First-principles data

| Crystal | Space group | Functional | Formation enthalpy [eV/atom] |
|---|---|---|---|
| InAu₂SnBi | C2/m, monoclinic | MACE-MPA-0 (machine-learned potential) | -0.14 |